{"compound": "Y(SeO3)F", "space_group": "P21/m", "method": "r2SCAN", "centroid of the Y-projected phonon DOS [cm-1]": 195, "centroid of the Se-projected phonon DOS [cm-1]": 253, "centroid of the O-projected phonon DOS [cm-1]": 425, "centroid of the F-projected phonon DOS [cm-1]": 234}